## an O vacancy holding one H in amorphous In2O3 (in cells of 150 atoms), charge +1, with H bonded to In at 2.01 Å, In at 2.19 Å, In at 2.28 Å, and 2.69 Å from the nearest O
r2SCAN meta-GGA results
remark: a learned potential made the glass; this method's wavenumbers just missed their lab check
largest harmonic wavenumber of the hydrogen vibrations: 1121 cm⁻¹
Bader charge on H: -0.52 e

## interstitial H in amorphous In-Ge-O with an In/Ge atomic ratio of 5/1, charge: -1, H–In bonds: 1.93 Å and 2.03 Å, nearest O to H: 2.48 Å
r2SCAN meta-GGA results
remark: a learned potential made the glass; this method's wavenumbers just missed their lab check
largest harmonic wavenumber of the hydrogen vibrations: 1208 cm⁻¹
Bader charge on H: -0.45 e

## H_O in a-InTiO (In:Ti = 5:1), charge: +1, H–In bonds: 1.81 Å and 2.26 Å, nearest O to H: 2.43 Å
r2SCAN meta-GGA results
remark: a learned potential made the glass; this method's wavenumbers just missed their lab check
largest harmonic wavenumber of the hydrogen vibrations: 1474 cm⁻¹
Bader charge on H: -0.44 e

## an O vacancy holding one H in amorphous In-Sn-Zn oxide (In:Sn:Zn = 1:1:1), charge -1, with H bonded to Sn at 1.92 Å, In at 2.03 Å, and 2.65 Å from the nearest O
r2SCAN meta-GGA results
remark: a learned potential made the glass; this method's wavenumbers just missed their lab check
largest harmonic wavenumber of the hydrogen vibrations: 1259 cm⁻¹
Bader charge on H: -0.47 e

## H at an interstitial site in amorphous In-Ga-Mg oxide (In:Ga:Mg = 1:1:1 at. ratio), charge: -1, H–In bonds: 1.86 Å and 2.29 Å, nearest O to H: 2.43 Å
r2SCAN meta-GGA results
remark: a learned potential made the glass; this method's wavenumbers just missed their lab check
largest harmonic wavenumber of the hydrogen vibrations: 1395 cm⁻¹
Bader charge on H: -0.49 e

## H_O in a-InGaSnZnO (In:Ga:Sn:Zn = 2:1:1:2), charge: -1, H–In bonds: 1.74 Å and 2.35 Å, nearest O to H: 2.62 Å
r2SCAN meta-GGA results
remark: a learned potential made the glass; this method's wavenumbers just missed their lab check
largest harmonic wavenumber of the hydrogen vibrations: 1717 cm⁻¹
Bader charge on H: -0.40 e

## interstitial H in amorphous In-Ta-O with an In/Ta atomic ratio of 5/1, defect charge -1, H bridging In and Ta at 1.87 and 1.92 Å respectively, H to nearest O 2.27 Å
r2SCAN meta-GGA results
remark: a learned potential made the glass; this method's wavenumbers just missed their lab check
largest harmonic wavenumber of the hydrogen vibrations: 1498 cm⁻¹
Bader charge on H: -0.46 e

## interstitial H in amorphous In-W-O with an In/W atomic ratio of 5/1, charge: -1, H–In bonds: 1.92 Å and 2.05 Å, nearest O to H: 2.50 Å
r2SCAN meta-GGA results
remark: a learned potential made the glass; this method's wavenumbers just missed their lab check
largest harmonic wavenumber of the hydrogen vibrations: 1221 cm⁻¹
Bader charge on H: -0.46 e

## H_O in a-InYO (In:Y = 5:1), charge -1, with H bonded to In at 2.02 Å, Y at 2.20 Å, Y at 2.25 Å, In at 2.30 Å, and 2.60 Å from the nearest O
r2SCAN meta-GGA results
remark: a learned potential made the glass; this method's wavenumbers just missed their lab check
largest harmonic wavenumber of the hydrogen vibrations: 1265 cm⁻¹
Bader charge on H: -0.62 e

## H_O in a-GaSnO (Ga:Sn = 1:1), charge: -1, H–Ga bonds: 1.62 Å and 1.77 Å, nearest O to H: 2.13 Å
r2SCAN meta-GGA results
remark: a learned potential made the glass; this method's wavenumbers just missed their lab check
largest harmonic wavenumber of the hydrogen vibrations: 1755 cm⁻¹
Bader charge on H: -0.47 e